Calculated properties

compound  space group  system  theory  remark  result
clean Mo(110) surface  -  reaction Ru(tmm)(CO)3 → C7H5O3Ru* + H* (by C-H scission; Ru(tmm)(CO)3 = tricarbonyl(trimethylenemethane)ruthenium) at a full inhibitor layer of 3-hexyne (bound by hexyne → C6H9* + ½ H2; 3.3 per nm²), less one molecule per cell,, surface cell area 1.54 nm², p = 10 Pa  transition-state theory on r2SCAN+rVV10  not checked against measurements; an unconfirmed saddle; with estimated vibrations  Arrhenius Ea of the reaction from the adsorbed state at 250 °C 1.53 eV; log10 of the prefactor of the reaction from the adsorbed state in s⁻¹ at 250 °C 13.1; log10 of the first-order rate constant for reaction of the adsorbed species, in s⁻¹, at 250 °C -1.6; log10 of the backward rate constant (s⁻¹) at 250 °C 0.8; log10 of the reactive uptake coefficient at 250 °C -2.5
interstitial oxygen in amorphous indium gallium zinc oxide (In:Ga:Zn = 1:1:2)  -  at a site where it rests at charge 0 as a peroxide ion, with O bonded to Ga at 2.14 Å, Zn at 2.16 Å, In at 2.22 Å, and O bonded to Ga at 1.91 Å, Zn at 2.10 Å, Zn at 2.11 Å, Fermi level at the conduction band minimum, against ½O2  HISS  a learned potential made the glass; not checked against measurements, and a related check on crystals missed; one site in one model  defect formation energy E^f[X^q] for q = 0 1.23 eV; defect formation energy E^f[X^q] for q = -2 -1.46 eV
initially bare W(110), after adsorbing 10.6 Cl per nm²  -  removal of one surface atom as WCl(g), 0.85 nm² cell  r2SCAN+rVV10  not checked against measurements; an upper bound  E_removal (easiest site found, any ligands from the surface) 8.43 eV
reaction NH* + O* → OH* + N* on Al-terminated θ-CuAl2(001)  -  -  RPBE//rev-vdW-DF2  not checked against measurements  ΔrE for separately adsorbed species 1.24 eV
N dangling bond bonded to two Si, close to the interface of Si4O5N2 on (001) Si  -  4.6 Å into the amorphous Si4O5N2 from interface 2, total charge 0, reaction: N-H → bare N + H on a nearby anion  r2SCAN + harmonic transition-state theory  one path at one site in one model; only H's modes are counted; no tunnelling; not checked against measurements  kH/kD for the forward reaction at 125 °C 3.3; kH/kD for the forward reaction at 400 °C 2.2; hydrogen/deuterium rate ratio of the back reaction at 125 °C 3.5; hydrogen/deuterium rate ratio of the back reaction at 400 °C 2.3
Si DB backed by three N atoms near the interface of Si3N4 with the polar faces of GaN  -  5.1 Å into the amorphous Si3N4 from interface 2, the N face, (000-1), of GaN against Si3N4, total charge 0, reaction: Si• + H2 → Si-H + H  r2SCAN + transition-state theory with a kT/h prefactor  one path at one site in one model; not checked against measurements  common logarithm of the forward rate coefficient in s⁻¹, with zero-point correction, at 125 °C 9.6; common logarithm of the forward rate coefficient in s⁻¹, with zero-point correction, at 400 °C 11.2
C49 TiSi2  Cmcm  (010) top surface, current along [100], single crystal with fully diffuse surfaces  r2SCAN + a Boltzmann size-effect model  not checked against measurements; its bulk resistivity comes from a calculation that missed its lab check  film resistivity ρ at t = 5 nm, T = 295 K 22.3 μΩ·cm; film resistivity ρ at t = 10 nm, T = 295 K 18.4 μΩ·cm; film resistivity ρ at t = 20 nm, T = 295 K 16.1 μΩ·cm
HZO  No. 7  O_i–O_i pair, polar o-phase, (001) planes stacked Hf/Zr/Hf/Zr, q = 0, O site with 2 × d(Zr–O) of 2.04–2.16 Å and 1 × d(Hf–O) of 2.13 Å  DFT (r2SCAN)  -  average Bader charge of 2 O atoms 1.4 Å from the defect center -0.71 e; Q_Zr (Bader, single atom at r = 1.6 Å from the defect centre) 2.65 e; Q_O (Bader, single atom at r = 1.7 Å from the defect centre) -0.69 e; partial charge q from Bader analysis of one O atom 2.1 Å away from the defect center, the lower in signed value of 2 types there -1.29 e; Bader charge of one O atom 2.1 Å from the defect center (higher value of the 2 types at that distance) -0.68 e; Q_Zr (Bader, single atom at r = 2.7 Å from the defect centre) 2.66 e
gas-phase reaction Zn(NEt2)2 + NH3 → Zn(NH2)(NEt2) + HNEt2  -  -  r2SCAN-D4//PBE0-D3(BJ)  not checked against measurements  enthalpy change of the reaction at 298 K 6.0 kJ mol⁻¹
isolated Cr⁰–Hg⁰ atom pair  -  lowest electronic state obtained, classical binary collision, repulsive part of the potential only, energy in the centre-of-mass frame  scalar-relativistic r2SCAN  not checked against measurements  transport cross section at 100 eV 4.67 Å²; transport cross section at 300 eV 2.88 Å²; transport cross section at 1000 eV 1.61 Å²; transport cross section at 3000 eV 0.878 Å²
adsorbate-free CoSi2(111) cut to expose an intact Si-Co-Si sandwich layer  -  -  RPBE ΔSCF on r2SCAN+rVV10 geometries  its lab check passed, but had no case like this  silicon 2p3/2 photoemission binding energy Eb of the bulk interior line, on a Fermi-referenced scale anchored to one measured line 99.50 eV
Ru(CH2C(CH)CH2)(CO)3 adsorbed on Ru/Si-terminated CsCl-type RuSi(110)  -  -  optB88-vdW//rev-vdW-DF2  the same calculation in rev-vdW-DF2 missed its lab check  formation energy taking Ru(s), CH4(g), H2O(g) and H2(g) as the reference states 8.33 eV
methylated amorphous SiO2 (a model of SiOCH), with 2.8 Si-CH3 and 1.4 OH per nm²  -  reaction [C4H12NSi]* + Ru(cymene)(chd) → [C4H12NSi]Ru(cymene)* + chd (Ru(cymene)(chd) = (1,3-cyclohexadiene)(p-cymene)ruthenium) at a full inhibitor layer of bis(dimethylamino)dimethylsilane (bound by SiMe2(NMe2)2 + H* → SiC4H12N* + C2H7N; 0.7 per nm²), 1.45 nm² cell, gas at 10 Pa  transition-state theory on r2SCAN+rVV10  not checked against measurements; from a constrained structure, not a true saddle; one patch of a glass that a learned potential made; the products lie above the transition state; the slab may have a lower form; the top may be a constrained point on the way into the layer; with estimated vibrations  log10 of the net rate per site in s⁻¹ at 150 °C, for this reaction in the absence of competing ones -26.3; log10 of the net rate per site in s⁻¹ at 250 °C, for this reaction in the absence of competing ones -21.3; log10 of the net rate per site in s⁻¹ at 350 °C, for this reaction in the absence of competing ones -17.9
N2 adsorbed at the Si-terminated (011) face of MnP-structured RhSi, with axes b < a < c  -  -  detailed balance with unit sticking on optB88-vdW//rev-vdW-DF2  the same calculation in rev-vdW-DF2 missed its lab check on binding energies  log10 of the rate constant for desorption in s⁻¹ at 200 °C 11.8; log10 of the rate constant for desorption in s⁻¹ at 300 °C 11.9; log10 of the rate constant for desorption in s⁻¹ at 400 °C 12.0
p(2×2) asymmetric-dimer reconstruction of clean Si(100)  -  I atom (bonded to Hf; one of 2 alike) of intact adsorbed HfI4, adsorbed at an areal density of 0.85/nm²  PBEsol ΔSCF on r2SCAN+rVV10 geometries  not checked against measurements  I 3d5/2 core-level shift with respect to Hf-bound I in gaseous HfI4 -2.25 eV
Σ81 (778)[1-10] symmetric tilt grain boundary in bcc Ta  -  -  DFT (PBEsol)  the same calculation in r2SCAN missed its lab check; a lower structure may exist; may depend on the cell's size  grain boundary formation energy 1.400 J/m2